| compound | system | theory | remark | result |
|---|---|---|---|---|
| InGaZnO$_{4}$ (amorphous) | Zn atom (bonded to 4 O; 3.23 Å from the defect) at interstitial H (charge -1; as H on metal; nearest metals In at 1.9 Å, In at 1.9 Å, Ga at 2.8 Å, Ga at 2.8 Å and Zn at 3.2 Å) | LAK on r²SCAN geometries | such values missed their lab check; a learned potential made the glass; usually not the lowest form at this charge; includes a lasting rearrangement of the glass | ⁶⁷Zn quadrupole coupling C_Q (eQV_zz/h) 33.7 MHz |
| clean Ru(0001) surface versus an a-HfO$_{2}$ surface with 6.7 OH groups per nm² | initial uptake of tetrakis(tert-butoxo)hafnium with no inhibitor, precursor partial pressure 10 Pa | transition-state theory on rev-vdW-DF2//r²SCAN+rVV10 (no better than guessing on published processes) | this method missed its lab check on sticking probabilities; first steps on ideal surfaces, not a film's selectivity; one patch of a glass that a learned potential made; this approach missed its lab check on selectivity; uptake on Ru(0001) may be too high | orders of magnitude by which uptake on Ru(0001) is faster than on HfO$_{2}$ at 150 °C 0.0; orders of magnitude by which uptake on Ru(0001) is faster than on HfO$_{2}$ at 250 °C 0.0; orders of magnitude by which uptake on Ru(0001) is faster than on HfO$_{2}$ at 350 °C 0.3 |
| amorphous oxide with a metal composition of In:Ga:Zn = 5:1:3 | In atom (neighbours O at 2.06, 2.15, 2.18 and 2.26 Å; H at 1.94 Å; nearest metal Ga at 2.95 Å; 1.94 Å from the defect) at an O vacancy holding two H (charge 0; as two H on metals; the missing O was bonded to 2 In and 1 Zn; nearest metals In at 2.1 Å, In at 2.1 Å, Zn at 2.2 Å, In at 3.2 Å and Zn at 3.2 Å) | r²SCAN ΔSCF | not checked against measurements; a learned potential made the glass | In 3d core-level shift (CLS) from the mean In binding energy in the pristine film 0.59 eV |
| O-site N dopant in amorphous InGaZnO (In/Ga/Zn = 1/3/2) | where the host O had bonds of 1.85 Å to Ga and 2.09 and 2.09 Å to In, Fermi level at the bottom of the conduction band, with respect to 1/2 N$_{2}$ and 1/2 O$_{2}$ | DFT-HSE06 | a learned potential made the glass; not checked against measurements, and a related check on crystals missed; one site in one model | formation energy at charge +1 5.33 eV; formation energy at charge -1 3.96 eV |